{"formula": "face-centered cubic Ir", "xc": "DFT-PBE", "bulk modulus [GPa]": 351, "measured": "bulk modulus 360 GPa (fcc, powder, 298 K, XRD compression EoS fit)"}
{"formula": "anhydrite II (CaSO4)", "case": "-0.5% (100) biaxial strain", "xc": "r2SCAN+rVV10", "theoretical smallest direct gap [eV]": 7.354}